## KEuMnO₃ (Cmcm)
r2SCAN+U shifted to the HSE06 gap results
index of refraction for a-polarized light (589 nm): 0.72
refractive index along the b axis at 589 nm: 1.63
refractive index n_c at 589 nm: 0.06

## Li₂SrOs₂O₇ (I4/mmm)
DFT (r2SCAN) results
effective mass of conduction electrons within the a–b plane: 0.57 m0

## Y₂Au₅Al₈Si₂ (Cmmm)
DFT (r2SCAN) results
C_abs/V of a small sphere in water (400–700 nm): 20 μm²/μm³
C_abs/V of a small sphere in water (700–1350 nm): 5.2 μm²/μm³

## Mg₂RhO₂(BO₃) (Pbam)
DFT (r2SCAN) results
shear modulus G: 89.6 GPa
Young's modulus E: 230 GPa
Poisson's coefficient ν: 0.28
mass density: 4.64 g/cc
bulk modulus −V(∂P/∂V): 174 GPa
A_U: 0.89

## Pu(TeO₃)₂ (P2₁/c)
DFT (r2SCAN) results
B/G: 1.60
longitudinal wave velocity: 3.51 km/s
transverse sound velocity: 2.05 km/s
average sound velocity: 2.27 km/s
Debye temperature T_D: 273 K
minimum lattice thermal conductivity κ_min: 0.69 W/mK

## rubidium dimolybdate (Rb₂Mo₂O₇) (Ama2)
DFT (r2SCAN) results
⟨q_Bader⟩(Rb): 0.90 e
⟨q_Bader⟩(Mo): 2.73 e
⟨q_Bader⟩(O): -1.04 e

## MgRh₂SnO₆ (R3)
DFT (r2SCAN) results
electron density-of-states effective mass: 3.6 m0
effective DOS N_c (T = 300 K): 1.7e+20 cm^-3
energy difference between the first and second conduction bands: 0.52 eV
m_h: 3.6 m0
hole density-of-states effective mass: 11 m0
effective density of states in the valence band at room temperature: 9.5e+20 cm^-3

## C₂₂H₂₄CuN₆O₁₀ (P1̄)
r2SCAN+rVV10 results
number of electrons in occupied 2p states per C atom: 2.5
occupied C 2p band centre relative to the VBM: -5.69 eV
number of electrons in occupied 2p states per O atom: 4.8
occupied O 2p band centre relative to the VBM: -3.81 eV

## Y2CrTiO6 (P21/c)
r2SCAN+U results
C44: 105 GPa
C55: 81.3 GPa
C66: 92.1 GPa
C15: -15.3 GPa
C25: 0.7 GPa
C35: 5.2 GPa

## Li₂Ca₂US₆ (C2/m)
DFT (r2SCAN) results
mean atomic volume: 23.0 Å3/atom

## Mg₃Ni₂Ag (P4/mmm)
DFT (r2SCAN) results
mean atomic volume: 15.2 Å3/atom

## KFePdO₄ (P2/m)
r2SCAN+U results
C46: 5.7 GPa